{"formula": "As1 Cs1 O8 P1 Ta1", "sg": "Cm, no. 8", "xc": "HSE06", "remark": "doubtful: the cell and its end members may not have kept one structure", "energy relative to the composition-weighted average of CsTaP₂O₈ and CsTaAs₂O₈ in their C2/m forms [meV/atom]": 5.554}